First-principles data

C_Si at the coincidence-site interface between C54 TiSi2(001) and WC-structure TaN(0001) terminated by Ta, solute density one per 1.38 nm², 7:19 coincidence cell, 4.2° rotation, TaN strained by -1.2% and -1.8%, cell setting with a shortest and c longest; PBEsol (remark: not checked against measurements; an idealized interface, with no sites tried inside the TaN); segregation energy from its most stable form, off the lattice sites beside an empty Si site, in bulk TiSi2 (negative if bound) (most stable site) -2.22 eV